First-principles data

crystal  space group  case  functional  remark  result
ZnO  -  S_O-S_O pair, most stable geometry for each charge state  r2SCAN  not checked against measurements  relaxation volume at charge +2, Fermi level at the top of the valence band 28.6 Å^3; Ω_rel for q = +2 with EF at the conduction-band minimum 31.9 Å^3; slope of defect formation energy vs. (001) biaxial tensile strain, charge state +2, Fermi level at VBM -196 meV/%; strain derivative of the defect formation energy for uniaxial stress along [100] (tensile strain positive), charge state +2, EF at the VBM, minimum over defect orientations -90 meV/%; maximum strain derivative of the defect formation energy over orientations, uniaxial tension along [100], charge state +2, Fermi level at the VBM 25 meV/%
θ-Al2O3  -  Mg_Al-Si_Al pair, most stable geometry for each charge state  HSE06  not checked against measurements  relaxation volume at charge +1, Fermi level at the top of the valence band 4.2 Å^3; Ω_rel for q = +1 with EF at the conduction-band minimum 11.5 Å^3
cubic Y2O3  -  S_O-v_O pair, most stable configuration on the diffusion path  HSE06  a rival form or path lies close; not checked against measurements  relaxation volume at charge +2, Fermi level at the top of the valence band 10.9 Å^3; Ω_rel for q = +2 with EF at the conduction-band minimum 20.1 Å^3
GaN  -  S_N-F_i pair, most stable geometry for each charge state  DD-r²SCAN  not checked against measurements  relaxation volume of the defect with charge 0 19.5 Å^3; biaxial strain coefficient of the formation energy, (001) plane, tensile strain positive, charge state q = 0 -368 meV/%; minimum ∂E_form/∂ε over orientations, uniaxial tension along [100] with lateral relaxation, charge state 0 -130 meV/%; strain derivative of the defect formation energy for uniaxial stress along [100] (tensile strain positive), charge state 0, maximum over defect orientations -112 meV/%
β-Si3N4  P63/m  Mg on Si's site next to Ti on Si's site, in its lowest form at each charge  r2SCAN  not checked against measurements  relaxation volume at charge -2, Fermi level at the top of the valence band 17.1 Å^3; Ω_rel for q = -2 with EF at the conduction-band minimum 12.5 Å^3; slope of defect formation energy vs. (001) biaxial tensile strain, charge state -2, Fermi level at VBM -316 meV/%; strain derivative of the defect formation energy for uniaxial stress along [100] (tensile strain positive), charge state -2, EF at the VBM, minimum over defect orientations -112 meV/%; maximum strain derivative of the defect formation energy over orientations, uniaxial tension along [100], charge state -2, Fermi level at the VBM -63 meV/%
ferroelectric orthorhombic HfO2  -  Sr_Hf-H_i pair, most stable geometry for each charge state  HSE06  not checked against measurements  relaxation volume at charge -3, Fermi level at the top of the valence band 17.3 Å^3; Ω_rel for q = -3 with EF at the conduction-band minimum 13.0 Å^3; slope of defect formation energy vs. (001) biaxial tensile strain, charge state -3, Fermi level at VBM -224 meV/%; dE^f/dε under [100] uniaxial tension, charge state -3, EF = EV -21 meV/%
Ag  Fm-3m  Be solute atom at an Ag lattice site, coherent TB on (111),  r²SCAN (VASP)  -  relaxation volume at a bulk-like site far from the fault plane -12.5 Å^3
3C-SiC  F-43m  Sb on Si's site next to a vacancy of Si, in the lowest form on its migration path  PBEsol  not checked against measurements  relaxation volume at charge +1, Fermi level at the top of the valence band -2.1 Å^3; Ω_rel for q = +1 with EF at the conduction-band minimum -2.7 Å^3